{"formula": "hydroxylated cubic bixbyite In2O3(111) (3.4 bridging OH/nm²)", "case": "surface In atom (bonded to 5 O, and to O of the adsorbate; 1.7 Å below the adsorbate-free surface's top heavy atom; one of 2 alike) beside reacted acetic acid (split into C2H3O2 (on In) and H (on O)), coverage 0.56 × 10¹⁴ cm⁻²", "xc": "PBEsol ΔSCF on r²SCAN+rVV10 geometries", "remark": "other products may be lower", "ΔBE(In 3d5/2) vs. the substrate peak [eV]": 0.32}